Relaxed structures from a DFT study of these cases:
- an O vacancy with added 2 H near the interface of amorphous ZrO2 on amorphous Al2O3
- an O vacancy near the interface of amorphous ZrO2 on amorphous Al2O3

They can include metastable forms and reference structures, such as a clean host or a free molecule. Learned potentials proposed many of the starting structures, and made any amorphous part.

A periodic cell (Al52H2O157Zr40), relaxed in HSE06:
251
Lattice="11 0 0 0 11 0 0 0 23.5601" pbc="T T T"
Al 3.255 7.147 0.119
O 0.701 4.521 0.16
Zr 0.004 6.568 0.17
Zr 4.632 2.23 0.437
O 7.127 7.314 0.419
Zr 1.092 9.476 0.411
O 9.609 3.09 0.527
O 2.28 0.153 0.598
O 3.714 5.42 0.571
Zr 8.13 1.78 0.807
O 10.086 8.294 1.057
Zr 8.032 8.948 1.077
Zr 4.469 9.982 1.084
O 1.652 7.565 1.264
O 8.599 10.941 1.385
O 4.359 7.756 1.464
O 7.381 5.038 1.588
O 0.859 1.972 1.685
O 6.3 9.829 1.775
Zr 5.292 5.762 1.925
O 4.321 1.047 1.996
O 4.966 3.648 2.026
O 10.207 5.872 2.107
Zr 10.997 3.841 2.181
O 0.713 9.832 2.39
O 6.923 1.601 2.504
O 3.279 9.843 2.714
Zr 2.055 0.59 2.773
O 1.576 4.342 3.142
Zr 10.591 8.084 3.072
O 8.474 8.954 3.128
Zr 2.958 7.914 3.3
Zr 8.238 5.35 3.398
O 3.9 6.103 3.405
O 6.626 6.719 3.376
Zr 7.397 10.813 3.487
Zr 5.186 2.34 3.592
O 9.461 3.624 3.562
O 1.203 7.155 3.926
O 9.088 0.761 4.142
O 3.289 1.548 4.122
O 6.924 3.93 4.223
O 9.343 6.949 4.391
O 0.97 0.728 4.478
O 6.018 9.556 4.466
Zr 2.711 4.919 4.667
O 4.416 3.809 4.78
Zr 7.422 7.963 4.873
O 6.555 1.368 4.977
Zr 8.338 2.51 4.996
O 10.81 8.969 4.989
O 3.438 8.396 5.192
Zr 10.365 10.857 5.511
O 8.391 9.759 5.63
O 1.806 3.353 5.681
O 7.457 6 5.733
Zr 2.333 1.377 5.979
Zr 5.805 4.711 6.075
O 1.576 5.894 6.127
Zr 10.886 7.144 6.051
Zr 4.777 9.483 6.176
O 4.159 0.451 6.333
O 9.976 1.926 6.286
O 10.18 5.169 6.289
O 4.126 5.889 6.363
O 7.709 3.477 6.684
O 6.5 8.355 6.67
O 1.26 10.864 6.779
Zr 0.7 4.102 7.205
O 4.91 3.3 7.369
O 1.086 8.093 7.422
Zr 8.476 5.259 7.509
Zr 2.856 6.898 7.595
O 9.382 7.321 7.629
Zr 7.783 9.75 7.577
O 9.88 10.473 7.569
Zr 5.671 1.454 7.696
O 7.72 0.846 7.753
O 1.554 2.313 7.951
O 6.436 5.277 8.026
O 3.771 8.707 8.002
O 5.788 10.348 7.972
Zr 9.532 1.606 8.275
O 9.993 3.71 8.412
Zr 0.704 9.887 8.445
O 1.467 5.453 8.514
O 3.971 1.009 8.907
Zr 5.2 4.29 9.3
O 3.931 6.02 9.263
O 6.147 2.423 9.441
O 10.929 0.698 9.549
O 8.648 5.592 9.527
O 8.356 9.254 9.484
Zr 4.288 10.071 9.571
Zr 2.246 1.815 9.816
O 2.158 10.447 9.781
O 3.233 3.659 9.861
Zr 9.463 7.451 9.869
O 0.05 8.702 10.03
O 8.956 2.199 10.15
O 2.272 7.41 10.28
O 5.78 8.489 10.259
Zr 2.065 5.326 10.422
O 0.825 3.685 10.601
Zr 9.62 4.073 10.588
H 5.965 5.901 10.579
O 5.831 10.928 10.687
Zr 4.336 7.259 10.877
O 10.694 6.059 11.055
Zr 7.28 9.601 11.196
Zr 5.63 1.82 11.371
O 5.469 3.864 11.37
O 3.618 9.143 11.408
Zr 10.137 0.911 11.499
O 3.688 1.482 11.468
Zr 1.535 8.997 11.549
O 8.426 7.782 11.565
O 1.267 1.458 11.759
O 8.171 0.381 11.946
O 8.223 4.544 12.052
Al 6.513 4.995 12.151
O 3.362 5.981 12.155
O 10.186 2.818 12.279
O 10.912 10.129 12.281
Al 0.905 3.189 12.354
H 6.325 6.697 12.487
Al 10.857 6.283 12.824
Al 2.724 1.216 12.942
O 1.181 7.479 12.982
O 6.406 1.975 13.18
O 0.809 4.823 13.151
Al 7.738 7.385 13.201
O 7.11 9.101 13.191
O 2.079 10.467 13.368
O 2.224 2.89 13.542
Al 8.053 1.307 13.601
O 9.215 6.308 13.672
O 9.817 0.785 13.83
Al 2.802 6.61 13.777
O 4.193 0.643 13.922
O 6.664 4.782 13.938
Al 0.302 10.689 14.042
Al 8.417 4.566 14.051
O 3.539 8.215 14.159
O 8.638 2.852 14.443
Al 3.517 10.006 14.416
O 4.442 5.963 14.636
O 7.118 0.376 14.841
Al 5.575 1.373 14.763
Al 1.566 4.07 14.83
O 6.837 7.394 14.939
Al 6.913 9.617 14.883
O 0.848 1.196 15.066
Al 10.223 2.15 15.06
Al 5.486 4.72 15.234
O 2.008 5.812 15.233
Al 4.915 7.607 15.207
O 10.843 3.863 15.428
O 5.197 9.501 15.407
O 10.802 9.655 15.383
O 5.241 2.994 15.482
O 8.273 9.157 15.908
O 8.426 5.245 15.957
O 2.936 10.664 15.959
Al 2.18 1.283 16.221
O 2.37 3.145 16.172
Al 8.231 7.313 16.157
O 10.008 7.087 16.399
O 9.629 1.251 16.482
Al 9.331 10.45 16.543
Al 10.234 5.184 16.584
O 5.192 0.881 16.742
Al 0.066 8.482 16.68
O 4.391 7.457 16.884
O 5.879 4.925 17.043
Al 2.216 6.224 16.984
Al 4.364 10.315 17.066
Al 5.474 2.539 17.208
O 1.635 7.913 17.335
O 7.225 2.846 17.511
Al 7.654 4.649 17.492
O 0.698 5.479 17.531
Al 8.511 1.685 17.739
O 7.375 7.201 17.724
O 8.033 0.006 17.835
O 10.379 9.741 17.808
O 2.504 1.502 17.929
Al 2.542 3.354 17.954
O 3.194 5.173 18.036
Al 5.656 7.731 18.041
O 9.558 4.345 18.074
O 5.626 9.503 18.155
O 3.065 10.068 18.401
O 4.415 3.154 18.533
Al 4.904 5.024 18.602
Al 2.173 8.663 18.861
Al 7.016 10.202 18.976
O 1.163 3.534 19.125
Al 0.145 5.043 19.221
O 7.61 5.106 19.234
O 9.11 2.07 19.319
O 5.315 6.63 19.358
Al 10.704 10.382 19.428
Al 2.68 0.492 19.459
Al 8.02 6.92 19.479
O 9.756 6.808 19.66
O 0.863 0.634 19.76
Al 8.803 3.839 19.771
O 7.691 8.8 19.762
O 0.692 8.977 19.813
O 1.143 6.227 20.158
O 3.041 7.929 20.183
O 6.683 0.434 20.267
O 2.752 2.012 20.446
Al 0.996 2.317 20.4
O 5.303 4.454 20.41
Al 3.961 3.234 20.593
Al 0.026 7.54 20.591
O 9.438 10.794 20.557
Al 8.246 1.297 20.711
O 10.25 4.222 20.734
O 3.726 10.636 20.784
O 7.809 3.054 21.045
Al 2.689 6.318 21.032
Al 5.686 6.079 21.172
O 7.262 6.91 21.187
O 2.967 4.53 21.369
Al 3.946 8.876 21.414
Al 5.259 0.273 21.456
Al 7.236 8.638 21.474
O 5.049 2.232 21.597
O 5.656 9.357 21.678
Al 6.363 3.455 21.86
O 4.303 6.955 21.948
O 0.446 2.421 22.109
O 0.035 8.046 22.294
Al 9.505 10.639 22.317
O 8.449 1.029 22.472
Al 10.322 3.855 22.568
O 6.335 5.063 22.588
O 8.387 9.315 22.606
O 1.928 6.355 22.673
O 9.384 5.491 22.953
Al 2.467 4.551 23.134
O 3.11 8.934 23.075
O 0.042 10.95 23.067
O 5.062 0.336 23.232
Al 1.251 1.55 23.517
O 6.561 2.694 23.505
O 2.761 2.779 23.453
Al 7.703 5.731 23.502

A periodic cell (Al52H2O157Zr40), relaxed in HSE06:
251
Lattice="11 0 0 0 11 0 0 0 23.5601" pbc="T T T"
Al 3.251 7.155 0.123
O 0.695 4.526 0.16
Zr 0.002 6.573 0.179
Zr 4.62 2.243 0.443
O 7.123 7.313 0.425
Zr 1.092 9.483 0.415
O 9.601 3.095 0.535
O 2.28 0.162 0.597
O 3.711 5.428 0.569
Zr 8.124 1.787 0.828
O 10.086 8.297 1.065
Zr 8.033 8.944 1.087
Zr 4.468 9.991 1.077
O 1.654 7.574 1.26
O 8.596 10.944 1.383
O 4.363 7.769 1.454
O 7.379 5.039 1.608
O 0.849 1.972 1.687
O 6.299 9.835 1.772
Zr 5.295 5.771 1.923
O 4.327 1.06 1.996
O 4.966 3.653 2.012
O 10.222 5.881 2.111
Zr 10.981 3.842 2.184
O 0.723 9.829 2.393
O 6.934 1.61 2.541
O 3.284 9.858 2.701
Zr 2.048 0.593 2.779
O 1.577 4.34 3.111
Zr 10.611 8.062 3.078
O 8.466 8.96 3.132
Zr 2.968 7.93 3.291
Zr 8.221 5.35 3.441
O 3.903 6.121 3.394
O 6.614 6.732 3.368
Zr 7.381 10.803 3.485
Zr 5.174 2.356 3.597
O 9.447 3.622 3.567
O 1.232 7.124 3.906
O 3.301 1.522 4.138
O 9.061 0.736 4.167
O 6.901 3.915 4.221
O 9.357 6.955 4.388
O 0.953 0.733 4.464
O 6.022 9.576 4.478
Zr 2.676 4.953 4.642
O 4.381 3.845 4.724
Zr 7.423 7.965 4.877
O 6.511 1.385 5.035
Zr 8.333 2.493 5.001
O 10.839 8.953 4.981
O 3.439 8.432 5.17
Zr 10.37 10.835 5.52
O 1.789 3.369 5.652
O 7.495 5.973 5.663
O 8.419 9.707 5.651
Zr 2.31 1.391 5.977
Zr 5.782 4.734 6.028
O 1.565 5.904 6.135
Zr 10.867 7.139 6.072
Zr 4.768 9.492 6.191
O 9.99 1.914 6.274
O 10.187 5.15 6.274
O 4.112 5.915 6.343
O 4.115 0.468 6.415
O 7.724 3.454 6.684
O 6.487 8.342 6.664
O 1.24 10.864 6.764
Zr 0.718 4.1 7.206
O 4.917 3.327 7.277
O 1.081 8.097 7.428
Zr 8.492 5.227 7.495
Zr 5.704 1.498 7.595
Zr 2.842 6.904 7.596
O 9.39 7.284 7.627
Zr 7.781 9.736 7.585
O 9.886 10.464 7.582
O 7.734 0.835 7.707
O 1.636 2.31 7.933
O 6.458 5.344 7.933
O 3.763 8.722 7.966
O 5.804 10.368 7.96
Zr 9.533 1.595 8.258
O 10.028 3.678 8.4
O 1.449 5.456 8.519
Zr 0.725 9.888 8.453
O 4.159 1.081 9.089
O 6.243 2.538 9.293
Zr 5.239 4.435 9.264
O 3.891 6.048 9.258
O 10.977 0.715 9.522
O 8.667 5.538 9.517
O 8.372 9.215 9.47
Zr 4.327 10.023 9.575
O 2.215 10.477 9.734
Zr 2.257 1.827 9.837
O 3.272 3.662 9.849
Zr 9.472 7.411 9.874
O 0.056 8.708 10.035
O 8.963 2.173 10.134
O 5.758 8.508 10.181
H 5.902 6 10.331
O 2.275 7.402 10.325
Zr 2.088 5.33 10.428
O 0.847 3.669 10.625
Zr 9.643 4.034 10.594
O 5.855 10.897 10.774
Zr 4.443 7.192 10.947
Zr 5.484 1.822 11.012
O 10.692 6.05 11.067
Zr 7.305 9.551 11.193
O 5.498 3.946 11.261
O 3.646 9.136 11.419
Zr 10.18 0.84 11.461
O 3.618 1.528 11.507
O 8.375 7.697 11.53
Zr 1.574 8.948 11.56
O 1.258 1.429 11.776
O 8.268 0.249 11.92
O 8.339 4.47 12.131
O 3.292 5.936 12.176
O 10.181 2.721 12.271
O 10.943 10.095 12.303
Al 0.878 3.163 12.372
H 6.069 6.779 12.404
Al 6.712 3.986 12.455
O 6.643 2.215 12.71
Al 10.82 6.282 12.837
Al 2.698 1.222 12.976
O 1.164 7.462 13.012
Al 7.561 7.258 13.117
O 0.706 4.786 13.193
O 7.099 9.047 13.172
O 2.086 10.471 13.404
Al 8.065 1.345 13.473
O 2.189 2.893 13.568
O 9.175 6.328 13.697
Al 2.787 6.598 13.785
O 4.197 0.676 13.927
O 9.778 0.749 13.869
O 6.73 4.754 14.029
Al 0.284 10.674 14.046
Al 8.526 4.623 14.188
O 3.538 8.205 14.177
O 8.623 2.854 14.447
Al 3.52 10.003 14.416
O 6.998 0.456 14.642
O 4.421 5.937 14.681
Al 1.513 4.074 14.837
Al 6.903 9.666 14.799
O 6.798 7.355 14.947
Al 5.449 1.259 14.988
O 0.825 1.194 15.074
Al 10.188 2.13 15.062
O 1.976 5.809 15.241
Al 4.924 7.596 15.2
Al 5.484 4.717 15.264
O 5.203 9.551 15.389
O 10.799 9.661 15.414
O 5.267 2.966 15.475
O 10.79 3.87 15.46
O 8.229 9.217 15.871
O 8.435 5.248 16
O 2.958 10.695 15.965
Al 8.211 7.362 16.129
Al 2.142 1.289 16.238
O 2.335 3.151 16.186
O 9.982 7.109 16.415
O 9.627 1.253 16.505
Al 9.339 10.454 16.543
Al 10.226 5.203 16.626
Al 0.059 8.484 16.703
O 5.195 0.896 16.8
O 4.405 7.506 16.884
Al 2.198 6.224 16.984
O 5.867 4.878 17.072
Al 4.344 10.295 17.096
Al 5.491 2.596 17.247
O 1.632 7.916 17.341
O 7.24 2.851 17.545
Al 7.659 4.658 17.526
O 0.687 5.495 17.556
O 7.377 7.215 17.716
O 8.018 0.018 17.834
Al 8.525 1.688 17.77
O 10.354 9.736 17.828
O 2.494 1.506 17.94
Al 2.527 3.359 17.965
O 3.188 5.185 18.031
Al 5.665 7.75 18.047
O 9.556 4.356 18.109
O 5.621 9.522 18.173
O 3.045 10.07 18.408
O 4.396 3.163 18.552
Al 4.885 5.04 18.628
Al 2.163 8.659 18.874
Al 7.016 10.217 18.989
O 1.154 3.542 19.138
Al 0.138 5.053 19.247
O 9.125 2.077 19.346
O 7.605 5.122 19.256
O 5.317 6.646 19.356
Al 10.694 10.383 19.445
Al 2.67 0.496 19.472
Al 8.019 6.936 19.484
O 9.755 6.817 19.669
O 0.854 0.637 19.767
Al 8.801 3.85 19.795
O 7.689 8.81 19.764
O 0.687 8.982 19.823
O 1.141 6.239 20.168
O 3.041 7.933 20.188
O 6.683 0.448 20.275
Al 0.985 2.32 20.411
O 5.287 4.471 20.416
O 2.741 2.016 20.458
Al 3.949 3.241 20.608
Al 0.021 7.548 20.606
O 9.429 10.796 20.573
Al 8.246 1.304 20.73
O 10.246 4.238 20.753
O 3.727 10.643 20.78
Al 2.687 6.325 21.043
O 7.799 3.06 21.05
Al 5.689 6.088 21.184
O 7.259 6.923 21.187
O 2.955 4.537 21.374
Al 3.946 8.883 21.417
Al 5.256 0.283 21.461
Al 7.234 8.647 21.481
O 5.045 2.244 21.6
O 5.654 9.367 21.677
Al 6.361 3.458 21.879
O 4.303 6.961 21.951
O 0.433 2.424 22.115
O 0.029 8.056 22.303
Al 9.497 10.646 22.337
O 8.447 1.04 22.485
Al 10.319 3.862 22.582
O 6.34 5.069 22.595
O 8.382 9.319 22.614
O 1.923 6.363 22.677
O 9.38 5.497 22.963
Al 2.46 4.559 23.142
O 3.107 8.942 23.07
O 0.039 10.957 23.073
O 5.059 0.347 23.231
Al 1.243 1.553 23.522
O 6.558 2.694 23.516
O 2.75 2.787 23.453
Al 7.705 5.727 23.528

A periodic cell (Al52H2O157Zr40, charge -1, net moment 1 μB), relaxed in HSE06:
251
Lattice="11 0 0 0 11 0 0 0 23.5601" pbc="T T T"
Al 3.264 7.146 0.107
O 0.71 4.521 0.153
Zr 0.014 6.569 0.166
Zr 4.64 2.232 0.437
O 7.148 7.311 0.405
Zr 1.098 9.48 0.413
O 9.614 3.092 0.523
O 2.283 0.16 0.585
O 3.722 5.417 0.556
Zr 8.135 1.78 0.796
O 10.103 8.294 1.052
Zr 8.047 8.945 1.071
Zr 4.481 9.98 1.068
O 1.669 7.565 1.243
O 4.376 7.749 1.446
O 8.618 10.939 1.357
O 7.386 5.033 1.593
O 0.866 1.976 1.681
O 6.314 9.827 1.752
Zr 5.298 5.758 1.922
O 4.326 1.044 1.988
O 4.97 3.643 2.019
O 10.23 5.878 2.099
Zr 0.002 3.849 2.186
O 0.719 9.831 2.384
O 6.92 1.596 2.465
O 3.279 9.841 2.676
Zr 2.061 0.591 2.771
O 1.58 4.339 3.146
Zr 10.598 8.071 3.075
O 8.489 8.954 3.116
Zr 2.968 7.909 3.273
Zr 8.225 5.346 3.424
O 3.907 6.09 3.39
O 6.628 6.725 3.36
Zr 7.409 10.818 3.474
Zr 5.193 2.333 3.59
O 9.466 3.628 3.565
O 1.217 7.148 3.902
O 9.108 0.756 4.12
O 3.296 1.542 4.116
O 6.92 3.914 4.216
O 9.348 6.944 4.384
O 6.043 9.555 4.439
O 0.978 0.725 4.474
Zr 2.72 4.922 4.676
O 4.42 3.799 4.778
O 6.582 1.346 4.922
Zr 7.427 7.972 4.866
Zr 8.351 2.497 4.991
O 10.82 8.958 4.986
O 3.465 8.422 5.121
Zr 10.374 10.85 5.514
O 8.404 9.764 5.623
O 1.816 3.359 5.683
O 7.461 5.988 5.703
Zr 2.336 1.379 5.986
Zr 5.81 4.692 6.083
O 1.591 5.906 6.125
Zr 10.889 7.145 6.069
Zr 4.777 9.495 6.165
O 4.166 0.465 6.329
O 9.97 1.906 6.277
O 10.195 5.17 6.29
O 4.132 5.88 6.354
O 7.734 3.484 6.666
O 6.51 8.356 6.651
O 1.256 10.868 6.779
Zr 0.719 4.111 7.226
O 4.928 3.286 7.375
O 1.088 8.091 7.429
Zr 8.486 5.257 7.503
Zr 2.869 6.892 7.608
O 9.379 7.32 7.614
Zr 7.786 9.757 7.575
O 9.882 10.475 7.571
O 7.71 0.851 7.77
Zr 5.628 1.426 7.78
O 1.561 2.313 7.945
O 3.764 8.714 7.877
O 6.443 5.275 8.017
O 5.794 10.325 7.971
Zr 9.537 1.598 8.274
O 10.002 3.705 8.405
O 1.453 5.471 8.515
Zr 0.718 9.876 8.462
O 3.945 0.972 8.929
Zr 5.192 4.311 9.319
O 3.918 6.023 9.272
O 10.948 0.699 9.545
O 6.136 2.438 9.474
O 8.657 5.588 9.518
O 8.354 9.263 9.478
Zr 4.317 9.929 9.613
Zr 2.278 1.81 9.817
O 3.235 3.649 9.843
O 2.163 10.374 9.813
Zr 9.46 7.458 9.88
O 0.021 8.716 10.025
O 8.965 2.198 10.14
O 2.213 7.426 10.325
O 5.828 8.514 10.276
Zr 2.068 5.36 10.449
O 0.817 3.717 10.624
Zr 9.627 4.076 10.588
H 6.004 5.901 10.568
O 5.831 10.944 10.7
Zr 4.362 7.295 10.905
O 10.672 6.07 11.076
Zr 7.296 9.632 11.2
Zr 5.613 1.827 11.389
O 5.452 3.879 11.388
Zr 10.154 0.908 11.493
O 3.678 1.518 11.494
O 3.638 9.161 11.549
O 8.445 7.809 11.575
Zr 1.558 8.993 11.558
O 1.265 1.467 11.759
O 8.182 0.402 11.954
O 8.222 4.543 12.054
Al 6.509 5.021 12.139
O 3.218 5.944 12.156
O 10.173 2.805 12.276
O 10.909 10.135 12.286
Al 0.889 3.2 12.362
H 6.363 6.703 12.495
Al 10.835 6.293 12.844
Al 2.709 1.227 12.954
O 1.138 7.495 13.037
O 6.409 1.978 13.193
O 0.731 4.809 13.204
Al 7.736 7.397 13.197
O 7.112 9.113 13.196
O 2.061 10.49 13.393
Al 8.057 1.31 13.604
O 2.2 2.898 13.555
O 9.191 6.318 13.688
O 9.813 0.785 13.849
Al 2.754 6.615 13.771
O 4.186 0.649 13.93
O 6.654 4.779 13.934
Al 8.405 4.567 14.031
Al 0.292 10.691 14.045
O 3.498 8.209 14.2
O 8.638 2.86 14.449
Al 3.504 10.005 14.409
O 4.429 5.96 14.625
O 7.117 0.374 14.848
Al 5.577 1.373 14.76
Al 1.542 4.072 14.84
O 6.818 7.404 14.948
Al 6.904 9.611 14.888
O 0.838 1.199 15.086
Al 10.218 2.15 15.074
Al 5.473 4.717 15.221
O 1.998 5.806 15.246
Al 4.893 7.599 15.207
O 5.185 9.5 15.411
O 10.79 9.659 15.39
O 5.235 2.99 15.486
O 10.836 3.848 15.473
O 8.267 9.152 15.913
O 8.417 5.25 15.966
O 2.936 10.67 15.961
Al 8.223 7.305 16.149
Al 2.179 1.286 16.222
O 2.37 3.148 16.177
O 10.001 7.086 16.404
O 9.621 1.248 16.489
Al 9.327 10.447 16.538
Al 10.227 5.184 16.593
Al 0.059 8.481 16.68
O 5.194 0.88 16.758
O 4.379 7.444 16.889
O 5.867 4.921 17.041
Al 2.213 6.225 16.986
Al 4.362 10.314 17.058
Al 5.468 2.541 17.21
O 1.629 7.914 17.334
O 7.219 2.847 17.519
Al 7.643 4.651 17.491
O 0.692 5.485 17.54
Al 8.501 1.681 17.74
O 7.37 7.199 17.723
O 8.024 0.004 17.833
O 10.37 9.738 17.811
O 2.502 1.504 17.932
Al 2.535 3.355 17.955
O 3.186 5.174 18.046
Al 5.65 7.724 18.035
O 9.556 4.347 18.084
O 5.62 9.495 18.154
O 3.063 10.068 18.399
O 4.409 3.155 18.539
Al 4.897 5.025 18.6
Al 2.171 8.664 18.857
Al 7.01 10.197 18.97
O 1.157 3.533 19.128
Al 0.139 5.043 19.223
O 7.605 5.108 19.233
O 9.114 2.067 19.314
O 5.31 6.629 19.355
Al 10.703 10.38 19.426
Al 2.681 0.49 19.455
Al 8.02 6.922 19.472
O 9.757 6.808 19.658
O 0.863 0.631 19.759
Al 8.801 3.838 19.766
O 7.697 8.803 19.757
O 0.692 8.977 19.811
O 1.142 6.226 20.157
O 3.041 7.929 20.177
O 6.683 0.432 20.26
O 2.751 2.008 20.447
Al 0.996 2.313 20.399
O 5.305 4.454 20.409
Al 3.963 3.231 20.583
Al 0.026 7.54 20.588
O 9.439 10.794 20.555
Al 8.246 1.294 20.702
O 10.245 4.222 20.735
O 3.731 10.635 20.776
O 7.802 3.049 21.028
Al 2.692 6.316 21.022
Al 5.692 6.078 21.168
O 7.263 6.913 21.174
Al 5.261 0.277 21.449
O 2.969 4.528 21.357
Al 3.951 8.876 21.406
Al 7.242 8.638 21.469
O 5.052 2.23 21.584
O 5.661 9.356 21.67
Al 6.363 3.457 21.85
O 4.309 6.953 21.939
O 0.449 2.422 22.106
O 0.037 8.043 22.287
Al 9.506 10.642 22.317
O 8.451 1.033 22.459
Al 10.328 3.858 22.569
O 6.348 5.065 22.581
O 8.394 9.314 22.596
O 1.935 6.353 22.661
O 9.391 5.49 22.951
Al 2.474 4.55 23.125
O 3.12 8.935 23.064
O 0.047 10.95 23.059
O 5.07 0.34 23.221
O 2.769 2.78 23.445
Al 1.257 1.554 23.515
O 6.565 2.697 23.491
Al 7.713 5.721 23.512
